Computed values

Within LAK ΔSCF on r2SCAN geometries, an In atom (with a share of the trapped electrons; neighbours O at 2.12, 2.15, 2.30 and 2.31 Å; nearest metal Zn at 2.66 Å; 1.88 Å from the defect) at an O vacancy holding one H (charge -1; as H on metal; the missing O was bonded to 2 In, 1 Ga and 1 Zn; nearest metals In at 1.9 Å, Ga at 1.9 Å, Zn at 2.0 Å, In at 2.7 Å and Ga at 3.6 Å) in amorphous InGaZnO<sub>4</sub> generated with a cooling rate of 270 K/ps (remark: not checked against measurements; a learned potential made the glass; it may ionize in a larger cell; metals trap two of the electrons, and in HSE06 such forms are almost never as stable as charge +1; without the cell's charged background, about 0.2 eV higher per unit of positive charge) is found to have an In 3d binding energy relative to the average for indium in the defect-free film of -0.76 eV.